Pt on Si's site next to interstitial O in diamond cubic Si (space group Fd-3m) (charge -1, spin 1/2, about Cs symmetry, nucleus: Si with 4 Si at 2.35 to 2.37 Å, 3.81 Å from the atom with the most spin, mean of 2 alike) was studied in DFT-HSE06 (remark: sensitive to the k-mesh; rough, as it's sensitive to the k-mesh; the isotropic part lacks core polarization), where its weakest principal silicon-29 hyperfine coupling equals -26.5 MHz, its ²⁹Si hyperfine parameter A2 (principal values ordered by magnitude) equals -28.4 MHz and its ²⁹Si HF tensor principal value Aii (largest in magnitude) equals -38.0 MHz.